Within r2SCAN+rVV10, a shorted capacitor of wurtzite Al0.67Sc0.33N (0001) between Al(111) electrodes (8 cation planes thick, ordered alloy with zigzag chains of the rarer cation, fcc Al strained to fit the film, abrupt single-domain model, with 1/3 N added for each outermost cation at its top interface, at the top electrode) (remark: this method missed its lab check; an electrode reconstructed; includes any change in the interface's bonding) is found to have an n-type SBH difference between polarization states (away from minus toward the electrode) of -0.02 eV, an electron barrier for polarization away from the electrode minus that for polarization toward it, with the difference scaled to a thick film of -0.02 eV and an effective screening length λ_eff of -0.001 angstrom. an orthorhombic (Pca2_1) Hf0.5Zr0.5O2(111) ferroelectric capacitor with Ru(0001) electrodes at zero bias (6 cation planes thick, ordered alloy, hcp Ru strained to fit the film, abrupt single-domain model, polarization counted from cubic fluorite, with Ta in place of all the outermost cations and 1/2 O added for each outermost cation at its top interface, at the bottom electrode) was studied in PBEsol with a finer k-mesh on r2SCAN+rVV10 geometries (remark: the same calculation in r2SCAN+rVV10 missed its lab check; includes any change in the interface's bonding), where its n-type SBH difference between polarization states (away from minus toward the electrode) equals -0.31 eV. Within spin-polarized r2SCAN+rVV10 on geometries relaxed without spin, a short-circuited metal-ferroelectric-metal capacitor of P4mm KNbO3(001) with SrO-terminated SrMoO3(001) as the metal (17 cation layers, NbO2-terminated, cubic perovskite SrMoO3 strained to match the film, abrupt interfaces, single domain) (remark: the same calculation in r2SCAN+rVV10 missed its lab check; sensitive to the k-mesh; carriers spilled into the film in r2SCAN+rVV10, so barriers and fields reflect a pinned band edge, not the interface; rough, as the potential in the film isn't linear; includes any change in the interface's bonding) is found to have an n-type SBH difference between polarization states (away from minus toward the electrode) of -0.03 eV. the Al(111)/Pca2_1-ZrO2(111)/Al(111) junction in short circuit (6 cation layers thick, fcc Al strained to match the film, abrupt interfaces, single domain, polarization referenced to cubic fluorite) was studied in PBEsol on r2SCAN+rVV10 geometries (remark: the same calculation in r2SCAN+rVV10 missed its lab check; includes any change in the interface's bonding), where its n-type SBH difference between polarization states (away from minus toward the electrode) equals -0.11 eV. a shorted capacitor of wurtzite Al0.67Sc0.33N (0001) between Re(0001) electrodes (8 cation planes thick, ordered alloy with zigzag chains of the rarer cation, hcp Re strained to fit the film, abrupt single-domain model) was studied in TASK on r2SCAN+rVV10 geometries (remark: the same calculation in r2SCAN+rVV10 missed its lab check; includes any change in the interface's bonding), where its n-type SBH difference between polarization states (away from minus toward the electrode) equals -0.08 eV. Within r2SCAN+rVV10, a shorted capacitor of wurtzite Al0.75Y0.25N (0001) between Ta-ended TaN(111) electrodes (8 cation planes thick, ordered alloy with zigzag chains of the rarer cation, rock-salt TaN strained to fit the film, abrupt single-domain model) (remark: this method missed its lab check; the electrode is strained by up to 7.8%; an electrode reconstructed; includes any change in the interface's bonding) is found to have an n-type SBH difference between polarization states (away from minus toward the electrode) of -0.39 eV, an electron barrier for polarization away from the electrode minus that for polarization toward it, with the difference scaled to a thick film of -0.38 eV and an effective screening length λ_eff of -0.015 angstrom. the W(001)/Pca2_1-Hf0.5Zr0.5O2(001)/W(001) junction in short circuit (single-domain cation-ordered film of 8 cation layers, sharp interfaces, bcc W electrodes strained to the film lattice, P relative to cubic fluorite) was studied in PBEsol on r2SCAN+rVV10 geometries (remark: the same calculation in r2SCAN+rVV10 missed its lab check; the electrode is strained by up to 5.2%; includes any change in the interface's bonding), where its n-type SBH difference between polarization states (away from minus toward the electrode) equals -0.19 eV. a polar orthorhombic Hf0.5Zr0.5O2(001) thin film (space group Pca2_1) with silicon-terminated CoSi2(001) top and bottom electrodes shorted together (ordered-alloy film of 12 cation layers, fluorite-structure CoSi2 strained to the film lattice, monodomain with sharp interfaces, polarization relative to the cubic fluorite phase) was studied in PBEsol with a finer k-mesh on r2SCAN+rVV10 geometries (remark: the same calculation in r2SCAN+rVV10 missed its lab check; the electrode is strained by up to 5.1%; includes any change in the interface's bonding), where its n-type SBH difference between polarization states (away from minus toward the electrode) equals 0.00 eV.